PET-OMat-S (machine-learned potential) gives Cu2SiO4 (I-42d) (-0.8% biaxial strain in the (001) plane) a volume of 11 Å³ per atom.
PBEsol+D3 predicts that Cs4AuCuAs2 (cesium gold copper arsenide) (C2/m) has a volume of 32 Å³ per atom.
SevenNet-l3i5 (machine-learned potential) gives zirconium diselenide (Pnma) a volume of 21 Å³ per atom.
HSE gives Mg2CaBN3 (P6_3/mmc) (-1% biaxial strain in the (0001) plane) a volume of 14 Å³ per atom.
PET-OMAD-S (machine-learned potential) predicts that Mg4Ag3PtSb4 (magnesium silver platinum antimonide) (P-43m) has a volume of 22 Å³ per atom.
GGA-PBEsol predicts that ordered Sr0.5Ca1.5Zn (P4/mmm) has a volume of 31 Å³ per atom.
GGA-PBEsol predicts that CsK2Cu3As2 (cesium potassium copper arsenide) (R-3m) has a volume of 25 Å³ per atom.
r²SCAN-L gives Sc3AgAl2 intermetallic (P4/mmm) a volume of 19 Å³ per atom.